First-principles data

Hf₃C₂N [P3̄m1], neutral V_N, 54 atoms/cell; optB88-vdW; density of states within about 0.4 eV of the Fermi level 0.167 states/eV per atom
TiCr₃C₂N₂ [C2/m]; r2SCAN+rVV10; density of states within about 0.4 eV of the Fermi level 0.470 states/eV per atom
NbRh [P2/m]; AM05; density of states within about 0.4 eV of the Fermi level 0.976 states/eV per atom
ZrPd₁₄Au [P4/mmm]; GAM; density of states within about 0.4 eV of the Fermi level 1.252 states/eV per atom
L10 NiFe [P4/mmm], Re substituting for Ni, 1 in 16; DFT (PBEsol) (remark: doubtful); density of states within about 0.4 eV of the Fermi level 0.895 states/eV per atom; spin polarisation near the Fermi level -17.78 %; net spin moment of the cell 47 μB; largest spin moment on one atom 2.534 μB
Nb3MnS6 [P6322]; r2SCAN+rVV10; density of states within about 0.4 eV of the Fermi level 0.344 states/eV per atom; spin polarisation near the Fermi level 47.53 %; largest spin moment on one atom 4.240 μB
LaScNi₄ [F4̄3m], Hf_Sc, site fraction 1/4; r2SCAN meta-GGA; density of states within about 0.4 eV of the Fermi level 0.660 states/eV per atom
Ta₂Nb₃C₂N₃ [P3m1]; r2SCAN-L; density of states within about 0.4 eV of the Fermi level 0.461 states/eV per atom
Mo₃VSe₇Te [Cm], As_Se (site 3 of 5), site fraction 1/28; rVV10; density of states within about 0.4 eV of the Fermi level 0.486 states/eV per atom
Mg₄Zr₅ [I4/mmm], neutral V_Zr (next to 6 Mg and 6 Zr), 27 atoms/cell; WC (remark: doubtful: the average over energy may be far from the value at the Fermi level itself, and can even change the other way); density of states within about 0.4 eV of the Fermi level 1.034 states/eV per atom
ruthenium monosulfide (RuS), two-dimensional structure; HSE06 hybrid DFT; density of states within about 0.4 eV of the Fermi level 0.202 states/eV per atom
Zr₅GaSn₂ [C2/c], neutral V_Zr (6-fold site), 32 atoms/cell; r2SCAN meta-GGA; density of states within about 0.4 eV of the Fermi level 0.955 states/eV per atom
Ta₂V₃Co [R3̄m]; LAK; density of states within about 0.4 eV of the Fermi level 0.999 states/eV per atom
Mg₃Ag₇Ga₂ [I4/mmm], neutral V_Mg (14-fold site), 24 atoms/cell; DFT (PBEsol); density of states within about 0.4 eV of the Fermi level 0.289 states/eV per atom
Y₄Ni₂InSn₄ [P1̄], neutral V_Sn (3-fold site), 33 atoms/cell; r2SCAN+rVV10; density of states within about 0.4 eV of the Fermi level 0.478 states/eV per atom
BaAg₂Zn₂ [I4/mmm], Hg_Zn, site fraction 1/10; r2SCAN meta-GGA; density of states within about 0.4 eV of the Fermi level 0.467 states/eV per atom
HfMoSi₄ [P4/mmm], neutral V_Si (14-fold site), 24 atoms/cell; LAK; density of states within about 0.4 eV of the Fermi level 0.366 states/eV per atom
Mg₂Cu₃Ga [P6₃/mmc]; r2SCAN+SOC; density of states within about 0.4 eV of the Fermi level 0.264 states/eV per atom
VCr₂AlB₄ [Pmmm], neutral v_Al, 32 atoms/cell; r2SCAN meta-GGA; density of states within about 0.4 eV of the Fermi level 0.480 states/eV per atom
Pd₂SnSe₃ [P3̄], neutral Pdᵢ, 36 atoms/cell; HSE06 hybrid DFT; density of states within about 0.4 eV of the Fermi level 0.419 states/eV per atom
Cr3N2 [R-3c], neutral Cr vacancy, 40-atom cell; r2SCAN meta-GGA (remark: doubtful: the cells may be in different spin or electronic states, so their differences needn't come from the stated change); density of states within about 0.4 eV of the Fermi level 0.564 states/eV per atom
BaAuAl₂Ge [I4mm], Si_Ge, site fraction 1/5; HSE06 hybrid DFT; density of states within about 0.4 eV of the Fermi level 0.261 states/eV per atom
SrMgRh4 [F-43m], Cu substituting for Rh, 3.12% Cu; HSE12 (remark: doubtful: the average over energy may be far from the value at the Fermi level itself, and can even change the other way); density of states within about 0.4 eV of the Fermi level 0.443 states/eV per atom
Zr₂Ta₂AlC₃ [P3m1], neutral Al_Ta (site 4 of 4), 48 atoms/cell; OFR2; density of states within about 0.4 eV of the Fermi level 0.369 states/eV per atom
L12 titanium trialuminide, In_Ti, site fraction 1/8; WC; density of states within about 0.4 eV of the Fermi level 0.546 states/eV per atom
fluorite-type CoSi2 [Fm-3m], Cr substituting for Co, 1 in 8; DFT-LDA; density of states within about 0.4 eV of the Fermi level 0.380 states/eV per atom
Nb₄WC₂N₃ [P6̄m2], Mo_W, site fraction 1/4; HSE06 hybrid DFT; density of states within about 0.4 eV of the Fermi level 0.265 states/eV per atom
HfAuAl [P-6m2], neutral Hf vacancy, 36-atom cell; DFT (PBEsol) (remark: doubtful); density of states within about 0.4 eV of the Fermi level 0.547 states/eV per atom
Sc₂AuGa₃ [P3m1], neutral Scᵢ, 36 atoms/cell; r2SCAN+SOC; density of states within about 0.4 eV of the Fermi level 0.364 states/eV per atom
LaInAl [P31m], Ge_In, site fraction 1/9; r2SCAN+SOC; density of states within about 0.4 eV of the Fermi level 0.546 states/eV per atom
Fr₂AgTlI₆ [Fm3̄m], Sn_Tl, site fraction 1/4; r2SCAN meta-GGA (remark: doubtful); density of states within about 0.4 eV of the Fermi level 0.288 states/eV per atom
Y₂PtZn₅ [P2₁/m], Ni_Zn (9-fold site), site fraction 1/20; HSE06 hybrid DFT; density of states within about 0.4 eV of the Fermi level 0.414 states/eV per atom